Calculated properties

TaAsP (space group P2/c) by PET-MAD-S 1.6 (machine-learned potential) => bulk modulus 132 GPa